First-principles data

1. MgYPd [Pnma], (001) surface, 4.3 Å film: PET-MAD-S 1.6 (machine-learned potential) surface formation energy 0.99 J m-2
2. tetragonal Ba3SrCa2 [#123], (110) facet, 6.6 Å film: WC surface formation energy 0.57 J m-2
3. tetragonal SrCuGaN [#129], (100) facet, 11.2 Å film: PET-OMat-S (machine-learned potential) surface formation energy 0.84 J m-2
4. VW3N4 [Imm2], (100) surface, 7.1 Å film: r²SCAN+SOC surface formation energy 2.28 J m-2
5. tetragonal Ir3CuAl4 [#123], (110) facet, 6.3 Å film: PBEsol surface formation energy 2.00 J m-2
6. MgZnO2 [P-4m2], (100) surface, 11.3 Å film: HISS (remark: doubtful: it includes the strain energy of another functional's geometry) surface formation energy 1.28 J m-2
7. orthorhombic La3Ni2Ge2 [#71], (100) facet, 10.6 Å film: r2SCAN surface formation energy 1.11 J m-2
8. orthorhombic ZrRh8Sb2 [#71], (001) facet, 12.1 Å film: PBEsol surface formation energy 1.97 J m-2
9. Ga2MnWO8 [Cmmm], (100) surface, 9.5 Å film: r2SCAN surface formation energy 2.02 J m-2
10. tetragonal Rh2ZnIn5 [#84], (001) facet, 10.7 Å film: r²SCAN+rVV10 surface formation energy 1.46 J m-2
11. cubic Fr2Se [#225], (110) facet, 14.9 Å film: PET-MAD-S 1.6 (machine-learned potential) surface formation energy 0.14 J m-2
12. monoclinic Bi2Si2O7 [#12], (110) facet, 16.7 Å film: SG4 (remark: doubtful: it includes the strain energy of another functional's geometry) surface formation energy 0.63 J m-2